Crystal	Space group	Case	Functional	Remark	Result
a-Al2O3 slab with 7.2 surface OH per nm²	-	reaction O-[C3H9Si]* + HfCl4 → O-HfCl3* + [C3H9Si]Cl at a full inhibitor layer of (dimethylamino)trimethylsilane (bound by SiMe3(NMe2) + H* → SiC3H9* + C2H7N; 2.7 per nm²), 1.11 nm² supercell	HSE06-D3(BJ)//r²SCAN+rVV10	not checked against measurements; one patch of a glass that a learned potential made; the slab has a lower form	energy of the transition state with respect to the separated reactants 0.35 eV; activation energy Ea referenced to the adsorbed state 1.28 eV; energy change of reaction from isolated reactants to adsorbed products -0.56 eV; ΔE, separated reactants → separated products -0.92 eV
NiCl2 (10-14)	-	reaction Ni* + 2 Cl* + N2H4(g) → Ni vacancy + NiCl2(N2H4)(g) at a top Ni atom (originally bonded to 5 Cl), 1.44 nm² surface cell	ωB97M-V//r²SCAN+rVV10	not checked against measurements	overall reaction energy per atom removed 2.16 eV
amorphous In-Zn oxide (In:Zn = 1:3)	-	O atom (bonded to 1 In and 3 Zn at 1.96 to 2.07 Å), defect-free, quenched sample 4	HSE06 on r²SCAN geometries	such values missed their lab check; a learned potential made the glass	¹⁷O quadrupolar coupling constant C_Q 2.54 MHz
polar orthorhombic Pca2₁ Hf0.5Zr0.5O2 with Gd on an Hf site paired with a vacant O site at the 180° domain wall on (010)	-	charge state +1, 3-fold O site, defect positions (0, 0, 0) and (0.25, -0.25, 0.25) in the cell of the nonpolar parent phase, alternating cation layers along c, tetragonal pattern and polar-layer registry preserved, 1 defect/53 Å² of wall	PBEsol on r²SCAN+rVV10 geometries	not checked against measurements; uncorrected for its images' field, which can attract the wall	absolute energy difference between the two domains 0.082 eV
zinc-blende silicon carbide	-	Bi(C) defect, charge state +1, free-carrier scattering neglected, defect concentration 1 × 10²⁰ cm⁻³	r²SCAN + T-matrix and Boltzmann transport	this method missed its lab check on dopants that give free carriers; the defect's scattering is probably a little low	phonon thermal conductivity at 200 K 176 W/(m·K); phonon thermal conductivity at 400 K 129 W/(m·K); phonon thermal conductivity at 600 K 101 W/(m·K)
CH2CNCH2* dissociation to CH2NC* + CH2* on CoSi2(111)-Si	-	-	rev-vdW-DF2	-	C–C distance at the transition state (breaking bond) 2.01 Å; TS imaginary mode frequency with a frozen slab (absolute value) 156 cm^-1; net charge on the adsorbate at the saddle point (Bader partitioning) -2.02 e; ZPE(TS) − ZPE(reactant state) -0.05 eV
Nb(CH3O)5* dissociation to Nb(CH3O)4* + CH3O* on NbSi2(10-12)-Si	-	-	r²SCAN+rVV10//rev-vdW-DF2	this method puts whole depositions too far uphill	reaction energy with each species adsorbed separately -0.53 eV
hydroxylated (-111) face of monoclinic-phase HfO2 with singly coordinated OH at 2.3 nm⁻² and bridging OH at 2.3 nm⁻²	-	band of the bend of OH bonded to two Hf (the lower in wavenumber of 2 such; one mode per cell) at the reacting site before the step O-H* + ZnEt2 → O-ZnEt* + C2H6, cell area 1.3 nm²	DFT (PBEsol)	not checked against measurements	out-of-plane IR intensity per cell 25 km/mol
Ca + W system (two neutral atoms in free space)	-	lowest electronic state found, head-on collision, vs. center-of-mass energy	scalar-relativistic CCSD(T)	not checked against measurements; lacks spin-orbit coupling, which matters here; less sure, as one determinant describes the pair poorly	turning-point distance for a collision energy of 3 eV 1.914 Å
RuAl (ruthenium aluminide)	Pm-3m	surface step running in the [011] direction on the (100) facet with aluminum termination, unreconstructed, one layer high, from the vicinal (2 -1 1) surface with terraces 4.2 Å wide, second lowest-energy edge termination in PBEsol at midway chemical potentials, whose least coordinated atom is Al with 4 neighbours, with 1 more Al atom per period than the crystal and its terraces would have, for the Ru atom with 13 neighbours within 3.09 Å	DFT (PBEsol)	-	outward displacement from the bulk position normal to the vicinal surface 0.02 Å; average bond length change relative to bulk -0.4 %; mean energy of the filled d states (EF set to zero) -2.27 eV
TiN(111), with a full layer of O in the places of the next N, and H on one O in three, carrying the product of O-H* + RuCp2 → O-Ru(C5H5)* + CpH	-	H2 adsorbed, 0.93 nm² supercell	optB88-vdW//r²SCAN+rVV10	not checked against measurements	adsorption energy for molecular (undissociated) adsorption, negative if favourable -0.13 eV
solid Ni(C12H28NP2Te)2 (C12H28NP2Te has SMILES CC(C)P(N=P([Te-])(C(C)C)C(C)C)C(C)C)	-	molecular solid, P-1, 1 f.u. per primitive cell	PBE0-D4//rev-vdW-DF2	the same calculation in rev-vdW-DF2 missed its lab check on differences between like compounds	electronic sublimation energy (no vibrational corrections) 169.2 kJ mol⁻¹; latent heat of sublimation at 298 K 165.8 kJ mol⁻¹; change in D4 dispersion energy on sublimation (static, gas minus crystal) 197.6 kJ mol⁻¹
Al2O3/Al0.25Ga0.75N(0001)	-	O vacancy (charge 0; 1.1 Å into the amorphous Al2O3 from the interface at the N face (000-1) of Al0.25Ga0.75N; nearest its centre are N at 0.2 Å, Al at 1.7 Å and Al at 1.7 Å) in a stack	PBEsol on HSE06 geometries	atoms' shifts narrowly missed their lab check; one small model of the interface; the glass has partly ordered; atoms move off their sites	defect-induced O 1s core-level binding energy shift (initial-state approximation, single atom at 3.3 Å from the defect centre, higher-valued of 2 groups there) -0.06 eV; defect-induced initial-state Ga 2p CLS of a single atom at 3.3 Å from the centre of the defect 0.39 eV
surface step CH2CHCH2* + O* → CH2CHCH* + OH* on the (0001) face of cobalt	-	-	harmonic transition-state theory on r²SCAN+rVV10//rev-vdW-DF2	the same calculation in rev-vdW-DF2 missed its lab check on barriers	log10 of the site-normalized forward rate constant in s⁻¹ at unit coverages, 200 °C 3.2; log10 of the site-normalized forward rate constant in s⁻¹ at unit coverages, 300 °C 4.9; log10 of the site-normalized forward rate constant in s⁻¹ at unit coverages, 400 °C 6.1; log10 of the reverse rate coefficient in s⁻¹ per surface site at 300 °C, for unit coverages of the reacting species 6.5
amorphous InGaZnO4	-	In atom (bonded to 6 O; 3.02 Å from the defect) at interstitial H (charge -1; as a hydroxyl; nearest metals Ga at 2.3 Å, Ga at 2.5 Å, Zn at 2.8 Å, In at 2.9 Å and In at 3.0 Å)	r2SCAN meta-GGA	such values missed their lab check, which had only other elements; a learned potential made the glass; it may ionize in a larger cell; metals trap two of the electrons, and in HSE06 such forms are almost never as stable as charge +1; includes a lasting rearrangement of the glass	¹¹⁵In C_Q -171 MHz; EFG asymmetry parameter η 0.73
H-terminated Si(100)-(2×1), one H per surface dimer atom	-	B2H6 adsorbed, 1.18 nm² supercell	ωB97M-V//r²SCAN+rVV10	not checked against measurements	adsorption energy for molecular (undissociated) adsorption, negative if favourable -0.26 eV
gaseous Pd(CO)4	-	-	PBE0-D3(BJ)	-	Pd-C internuclear separation (center-ligand) 2.001 Å; IAO charge on the central Pd 0.60 e; QTAIM charge on the central Pd 0.32 e
N on O's site in amorphous In-Ga-Zn oxide (In:Ga:Zn = 5:1:6)	-	at an O site originally bonded to Ga at 1.84 Å, In at 2.06 Å, In at 2.16 Å	HSE06 hybrid DFT	a learned potential made the glass; not checked against measurements, and a related check on crystals missed; one site in one model	ΔE_rxn of O vacancy filling (½N2 reference, charge 0 → -1, EF = EC, negative when favored) 1.34 eV; ΔE_rxn of O vacancy filling (½N2 reference, charge +2 → -1, EF = EC, negative when favored) 0.62 eV
a 3-layer stack of MoSi2N4 in AbBcBbA CaAbAaC AbBcBbA stacking	-	sites lettered from the bottom, anions in capitals	rev-vdW-DF2	not checked against measurements	interplanar spacing across the van der Waals gap between layers 1 and 2 from the bottom 2.995 Å; interplanar spacing across the van der Waals gap between layers 2 and 3 from the bottom 2.995 Å
hydroxylated m-ZrO2(-111) with 4.5 bridging OH/nm²	-	reaction O-H* + Mo(NtBu)2(NMe2)2 → O-Mo(NtBu)(NHtBu)(NMe2)2* (Mo(NtBu)2(NMe2)2 = bis(tert-butylimido)bis(dimethylamido)molybdenum), 1.33 nm² supercell	r²SCAN+rVV10	this method missed its lab check on barriers	energy of the transition state with respect to the separated reactants -1.92 eV
amorphous Ga-Zn oxide (Ga:Zn = 1:5)	-	O atom (bonded to 1 Ga and 3 Zn at 1.86 to 2.10 Å), defect-free, quenched sample 2	HSE06 on r²SCAN geometries	such values missed their lab check; a learned potential made the glass	¹⁷O quadrupolar coupling constant C_Q -4.06 MHz
the gas-phase dissociative ionization e⁻ + Ti(NMe2)3 → Ti(NMe2)2⁺ + NMe2 + 2 e⁻	-	-	B2GP-PLYP-D3(BJ)//ωB97X-D3(BJ)	not checked against measurements	thermochemical threshold at 0 K 9.32 eV
surface decomposition of SiBr2CH3* to SiBrCH3* + Br* on the Si termination of tetragonal-phase WSi2(112)	-	-	harmonic transition-state theory on optB88-vdW//rev-vdW-DF2	the same calculation in rev-vdW-DF2 missed its lab check on barriers; no saddle, as the path falls straight to the products	log₁₀ of the forward rate constant kf (s⁻¹) at 200 °C 7.2; log₁₀ of the forward rate constant kf (s⁻¹) at 300 °C 8.1; log₁₀ of the forward rate constant kf (s⁻¹) at 400 °C 8.7; log10 of the reverse rate coefficient in s⁻¹ per surface site at 300 °C, for unit coverages of the reacting species 5.0
InBi (indium bismuthide)	P4/nmm	-	PBEsol + Boltzmann transport with electron-phonon scattering	the same calculation in r2SCAN missed its lab check on Hall coefficients for a constant mean free path; without dispersion, so weakly bound layers or chains may lie too far apart; the functionals disagree on the Hall coefficient's sign	weak-field ordinary Hall coefficient at 295 K with the magnetic field along the a axis 3.82 ×10⁻¹⁰ m³/C; weak-field ordinary Hall constant at 295 K for a c-axis field (positive if hole-like) -1.89 ×10⁻¹⁰ m³/C; directional mean of the ordinary Hall coefficient for ωcτ ≪ 1 at 295 K (RH < 0 for electrons) 1.92 ×10⁻¹⁰ m³/C; phonon-limited μH at 295 K (from directional averages) 6.9 cm² V⁻¹ s⁻¹